First-principles data

Task: estimate the PBE+U result for RbBaCrO₃ (rubidium barium chromium oxide) [Cmce].
Answer: magnetic moment per atom 0.5 μB per atom